Computed values

## cleavage of the Si–O bond by aqueous HF₂⁻ in the Si(OSiH₃)(OH)₂-OSiH₃ cluster model of SiO₂, 3 extra explicit H2O, [etchant] = 1 M, associative pathway
LC-ωPBE-D3(BJ)/SMD//B3LYP-D4 results
remark: this method missed its lab check
Δ‡G at 25 °C (greatest increase from the reactants or any preceding local minimum): 54.9 kJ/mol
common logarithm of the transition-state theory (TST) rate per bond per second in 1 molar etchant at 25 °C: 3.2

## the aqueous oxidation of the Ge-Ge bond of GeH3-GeH3 (a cluster model of germanium) by peracetic acid, 3 further explicit waters, etchant at 1 mol/L, one-step oxidation
PBE0-D3(BJ)/SMD//B3LYP-D4 results
remark: this method missed its lab check; B3LYP-D4 and ωB97M-V disagree, so the saddle may be misplaced; ωB97M-V's barriers for Ge and SiGe are far above those from measured etch rates
Δ‡G at 25 °C (greatest increase from the reactants or any preceding local minimum): 133.3 kJ/mol
common logarithm of the transition-state theory (TST) rate per bond per second in 1 molar etchant at 25 °C: -10.6

## aqueous cleavage of the Ga-N bond of Ga(OH)2(H2O)-NHGa(OH)2(H2O) (a cluster model of GaN) by H2O2 (keeping its O-O bond), 3 added explicit waters, c(etchant) = 1 mol/L, via initial addition of the new group to the metal
LC-ωPBE-D3(BJ)/SMD//B3LYP-D4 results
remark: this method missed its lab check; the metal has fewer neighbors than in many solids, so may react far more easily than its film; the metal may hold too few waters; ωB97M-V's barriers on metals are below measured ones; forms with a further bridge, which can be much lower, were left out
Δ‡G at 25 °C (greatest increase from the reactants or any preceding local minimum): 78.0 kJ/mol
common logarithm of the transition-state theory (TST) rate per bond per second in 1 molar etchant at 25 °C: -0.9

## the aqueous cleavage of the Ti-O bond of TiF3-OTi(OH)3 (a cluster model of TiO2) by HF with H3O⁺, 3 further explicit waters, etchant at 1 mol/L, its parts already together, a path on which the metal first binds the new group
PBE0-D3(BJ)/SMD//B3LYP-D4 results
remark: this method missed its lab check; the metal has fewer neighbors than in many solids, so may react far more easily than its film; the metal may hold too few waters; ωB97M-V's barriers on metals are below measured ones; forms with a further bridge, which can be much lower, were left out
Δ‡G at 25 °C (greatest increase from the reactants or any preceding local minimum): 41.3 kJ/mol
lg(k/s⁻¹) per bond from Eyring theory at 25 °C and c(preassociated etchant) = 1 mol/L: 5.6

## reaction in which H₂PO₄⁻ helps water split the Si–N bond of the silicon nitride model fragment Si(NHSiH₃)₂(NH₂)-NH₂ in an aqueous medium, 3 extra explicit H2O, [etchant] = 1 M, associative pathway
PBE0-D3(BJ)/SMD//B3LYP-D4 results
remark: this method missed its lab check; ωB97M-V's Si-N barriers are far below those from measured etch rates
Δ‡G at 25 °C (greatest increase from the reactants or any preceding local minimum): 58.3 kJ/mol
common logarithm of the transition-state theory (TST) rate per bond per second in 1 molar etchant at 25 °C: 2.6

## aqueous oxidation of the Si-H bond of Si(OSiH3)3-H (a cluster model of silicon's native oxide) by H2O2 with HCl, 3 further explicit waters, etchant at 1 mol/L, its parts already together, an alternative to the lowest path found, one-step oxidation
r²SCAN-D4/SMD//B3LYP-D4 results
remark: this method missed its lab check
Δ‡G at 25 °C (greatest increase from the reactants or any preceding local minimum): 75.2 kJ/mol

## aqueous-phase Si–O bond scission in the SiO₂ cluster model Si(OH)F₂-OSiH₃ by HF in the presence of acetic acid, associative mechanism, 3 additional explicit waters, preformed etchant complex at 1 mol/L
ωB97M-V/SMD//B3LYP-D4 results
remark: this method missed its lab check
Δ‡G at 25 °C (greatest increase from the reactants or any preceding local minimum): 37.4 kJ/mol
lg(k/s⁻¹) per bond from Eyring theory at 25 °C and c(preassociated etchant) = 1 mol/L: 6.2

## the aqueous oxidation of the Si-H bond of SiH(GeH3)2-H (a cluster model of SiGe) by H2O2, 3 further explicit waters, etchant at 1 mol/L, an alternative to the lowest path found, one-step oxidation
LC-ωPBE-D3(BJ)/SMD//B3LYP-D4 results
remark: this method missed its lab check; a closed shell was kept, though an open one is lower
Δ‡G at 25 °C (greatest increase from the reactants or any preceding local minimum): 208.3 kJ/mol

## HF-induced Si–Si bond scission in the silicon model cluster Si(SiH₃)F₂–SiH₃ in the aqueous phase, explicit solvation by 6 further H2O, 1 mol dm⁻³ etchant, associative mechanism as an alternative to the lowest route found
PBE0-D3(BJ)/SMD//B3LYP-D4 results
remark: this method missed its lab check
Δ‡G at 25 °C (greatest increase from the reactants or any preceding local minimum): 84.4 kJ/mol

## the aqueous cleavage of the Si-Si bond of Si(OH)3-SiH3 (a cluster model of silicon) by OH⁻, 2 further explicit waters, etchant at 1 mol/L, associative path
LC-ωPBE-D3(BJ)/SMD//B3LYP-D4 results
remark: this method missed its lab check
Δ‡G at 25 °C (greatest increase from the reactants or any preceding local minimum): 48.1 kJ/mol
common logarithm of the transition-state theory (TST) rate per bond per second in 1 molar etchant at 25 °C: 4.4

## aqueous-phase scission of the aluminum–oxygen bond in AlF₂(H₂O)-OAl(OH)₂(H₂O) (a molecular model for Al₂O₃) by HCl, with 3 extra waters treated explicitly, 1 mol L⁻¹ preassembled etchant, metal first coordinates the incoming group
PBE0-D3(BJ)/SMD//B3LYP-D4 results
remark: this method missed its lab check; the metal has fewer neighbors than in many solids, so may react far more easily than its film; the metal may hold too few waters; ωB97M-V's barriers on metals are below measured ones; forms with a further bridge, which can be much lower, were left out
Δ‡G at 25 °C (greatest increase from the reactants or any preceding local minimum): 50.1 kJ/mol
lg(k/s⁻¹) per bond from Eyring theory at 25 °C and c(preassociated etchant) = 1 mol/L: 4.0

## NH₃-assisted hydrolysis of the Zr–O bond in the ZrO₂ cluster model Zr(OH)₃-OZr(OH)₃ in aqueous solution, microsolvated by 3 additional H2O, c(etchant) = 1 mol/L, bond hydrolysis
LC-ωPBE-D3(BJ)/SMD//B3LYP-D4 results
remark: this method missed its lab check; rough, as its top isn't a saddle; the metal has fewer neighbors than in many solids, so may react far more easily than its film; the metal may hold too few waters; ωB97M-V's barriers on metals are below measured ones; forms with a further bridge, which can be much lower, were left out
Δ‡G at 25 °C (greatest increase from the reactants or any preceding local minimum): 47.4 kJ/mol
common logarithm of the transition-state theory (TST) rate per bond per second in 1 molar etchant at 25 °C: 4.5

## breaking of the Ta-O bond in a cluster model of Ta₂O₅, TaO(OH)₂-OTaO(OH)₂, on reaction with F⁻ in the aqueous phase, 3 addl. explicit H2O, 1 M etchant, alt. path (not lowest found), ligand association at the metal first
r²SCAN-D4/SMD//B3LYP-D4 results
remark: this method missed its lab check; the metal has fewer neighbors than in many solids, so may react far more easily than its film; the metal may hold too few waters; ωB97M-V's barriers on metals are below measured ones; forms with a further bridge, which can be much lower, were left out
Δ‡G at 25 °C (greatest increase from the reactants or any preceding local minimum): 48.8 kJ/mol

## cleavage of the Ge–Si bond by aqueous OH⁻ in the GeH(SiH₃)F-SiH₃ cluster model of SiGe, 3 extra explicit H2O, [etchant] = 1 M, associative pathway
PBE0-D3(BJ)/SMD//B3LYP-D4 results
remark: this method missed its lab check; rough, as its top isn't a saddle; a lower path may exist; ωB97M-V's barriers for Ge and SiGe are far above those from measured etch rates
Δ‡G at 25 °C (greatest increase from the reactants or any preceding local minimum): 158.4 kJ/mol
common logarithm of the transition-state theory (TST) rate per bond per second in 1 molar etchant at 25 °C: -15.0

## Si–O bond cleavage in the silicon oxynitride cluster model SiF₃-OSi(NH₂)₃ by HF₂⁻ in aqueous solution, with 3 extra explicit solvent waters and 1 molar etchant, a second alternative (associative) to the lowest-lying pathway found
r²SCAN-D4/SMD//B3LYP-D4 results
remark: this method missed its lab check; rough, as a constrained structure stands in for a saddle
Δ‡G at 25 °C (greatest increase from the reactants or any preceding local minimum): 60.6 kJ/mol

## aqueous-phase silicon–nitrogen bond hydrolysis assisted by H₃PO₄ in silicon nitride modeled as the Si(NH₂)F₂-NHSiH₃ cluster, explicit solvation by 3 further H2O, 1 mol dm⁻³ etchant, associative mechanism as an alternative to the lowest route found
LC-ωPBE-D3(BJ)/SMD//B3LYP-D4 results
remark: this method missed its lab check; ωB97M-V's Si-N barriers are far below those from measured etch rates
Δ‡G at 25 °C (greatest increase from the reactants or any preceding local minimum): 53.6 kJ/mol